Simulation summary

Task: estimate the r2SCAN+rVV10 result for I4/mmm MoSi2(001) on I4mm BaSrTi2O6(100) [perovskite (110)] (remark: this method failed a lab check: work of separation).
Answer: work of separation W<sub>sep</sub> 1.68 J m-2

Q: What does r2SCAN+rVV10 give for a H-phase Ti<sub>2</sub>AlN(0001)/orthorhombic AlInN<sub>2</sub>(100) [wurtzite (11-20)] junction (remark: this method failed a lab check: work of separation)?
A: The work of separation W<sub>sep</sub> is 4.06 J m-2.